Calculated properties

At the r2SCAN with half a core hole level, the mean spectrum of 8 random O atoms in a-InGaZnO4 (cooling rate 270 K/ps) (sample 3, generated by quenching, no defect introduced, smeared by 1 eV, energy axis anchored to the peak position measured for ZnO) (remark: not checked against measurements; a learned potential made the glass) shows an O K-edge peak absorption cross section (single peak) of 0.97 Mb.